crystal	space group	system	functional	remark	result
diamond cubic Si	Fd-3m	gallium–fluorine defect pair (Ga_{Si}–F_{i})	r²SCAN	-	pair binding energy (Ga_{Si}^-1 + F_{i}^+1 ⇌ (Ga_{Si}-F_{i})^0, energy cost of separating the pair) 0.85 eV
full-Heusler InZrNi2(100) surface	-	terminated by 2 Ni over ZrIn	r²SCAN	-	work function Φ 4.4 eV
anatase TiO2	I41/amd	hydrogen interstitial (H_{i})	HSE06	shallow levels aren't counted	equilibrium charge state over the whole gap 1 e
Nb3Se5Cl7	P21/m	(100) surface, ending in 2 Cl over Se, Nb and Se2Cl	r²SCAN+rVV10	-	surface energy 0.2 J/m2